Within GGA-PBEsol, Na$_2$ZnHgAs$_2$ (#115) is found to have an E$_{mix}$ (ref. NaZnAs and NaHgAs, both P4/nmm) of 28.73 meV per atom.